First-principles data

rhombohedral CaClLiSe (R3m); GGA-PBEsol; G_VRH: 3.33 GPa; isotropic Young's modulus in the Voigt–Reuss–Hill (VRH) scheme: 9.50 GPa; elastic stiffness constant C11: 25.84 GPa; elastic stiffness constant C12: 20.70 GPa; elastic stiffness constant C13: 16.87 GPa